crystal & symmetry & lab value & theory & ΔEf [eV/atom] \\
\hline
Cu₂GeTeSe₂ & Cmc2₁, No. 36 & - & r2SCAN+rVV10 & -0.2 \\
V₂Mn₃Al & Cmmm, No. 65 & - & r2SCAN meta-GGA & -0.3 \\
Ca3Pt4Cd8 & Fm-3m & - & r2SCAN meta-GGA & -0.6 \\
AgGaSeS & Cc, No. 9 & - & r2SCAN+rVV10 & -0.6 \\
SrGeSe₂ & P2₁/c, No. 14 & - & r2SCAN+rVV10 & -1.3 \\
YGe₂ & Cmmm, No. 65 & - & r2SCAN meta-GGA & -0.6 \\
Cs₂PbO₃ & Cmcm, No. 63 & - & r2SCAN meta-GGA & -1.4 \\
LaNiAg & Cmcm, No. 63 & - & r2SCAN meta-GGA & -0.3 \\
Tc₃Al₂ & P4/nmm, No. 129 & - & r2SCAN meta-GGA & -0.5 \\
KBrO₄ & Pnma, No. 62 & formation enthalpy = -287.9 kJ/mol, or -0.4973 eV/atom (298 K) & HSE06 hybrid DFT & -0.3 \\
V5AlC2 & Immm & - & r2SCAN meta-GGA & -0.4 \\
ScAl(BO₃)₂ & R3̄, No. 148 & - & r2SCAN meta-GGA & -3.1 \\
PbUO₄ & Pbcm, No. 57 & - & r2SCAN meta-GGA & -2.7 \\
WSi & P4/nmm, No. 129 & - & r2SCAN meta-GGA & -0.2 \\
Ag3VO4 & I-42m & - & r2SCAN meta-GGA & -1.2 \\
Ca₃La & P4/nmm, No. 129 & - & r2SCAN meta-GGA & 0.0 \\